Calculated properties

amorphous HfO₂ with 6.7 OH groups/nm², surface O atom (bonded to Hf, and to Ti of the adsorbate; 0.2 Å above the adsorbate-free surface's top heavy atom) beside intact adsorbed TiCl4, coverage 0.84 per nm² by r2SCAN+rVV10 (remark: one small patch, and a learned potential made the glass; a bond of the surface opens) → bond length O-Hf 2.11 Å, bond length O-Ti (to the adsorbate) 1.71 Å